Computed values

With HSE06, we obtain for tetragonal AlSc$_{2}$N$_{3}$ (I4/mmm, tetragonal) a calculated band gap of 1.33 eV.
With HSE06, we obtain for cubic LaPo (lanthanum polonide) (Fm$\bar{3}$m, cubic) a calculated band gap of 0.00 eV.
Calculations on trigonal ordered Cd$_{0.5}$Hg$_{0.5}$Se (P3m1, trigonal) with MN12-SX yield a calculated band gap of 0.48 eV.
Calculations on 3R-TaS2 (R3m) (+2% biaxial strain in the (0001) plane) with rVV10 yield a calculated band gap of 0.00 eV.
Calculations on orthorhombic Ga$_{2}$Al$_{2}$InCuO$_{8}$ (Imm2, orthorhombic) with evGW0@r²SCAN (remark: doubtful: a single step from semilocal orbitals may not be sound here) yield a calculated band gap of 1.09 eV.
Measurements on CdTe (F-43m) find a band gap of 1.47 eV (direct). With LDA, we obtain for zinc-blende cadmium(II) telluride a calculated band gap of 0.58 eV.
With r²SCANh, we obtain for tetragonal LuNaO$_{2}$ (I4$_{1}$/amd, tetragonal) (at the lattice parameters of NaYO$_{2}$) a calculated band gap of 5.20 eV.
Calculations on trigonal ordered Sn$_{0.5}$Ge$_{0.5}$C$_{3}$ (P3m1, trigonal) with HSE06 yield a calculated band gap of 0.00 eV.
With evGW0@r²SCAN, we obtain for orthorhombic Be$_{3}$HgS$_{2}$Se$_{2}$ (Pmm2, orthorhombic) (+1.6% biaxial (001) strain at constant perpendicular cell length) a calculated band gap of 2.72 eV.
With LDA, we obtain for Ni2CuGa (I-4m2) a calculated band gap of 0.00 eV.
With Hartree-Fock, we obtain for Ag2HgSnTe4 (I-42m) a calculated band gap of 5.62 eV.
Calculations on tetragonal Ba$_{4}$SbTe$_{2}$Cl (I4/mmm, tetragonal) with LDA yield a calculated band gap of 0.28 eV.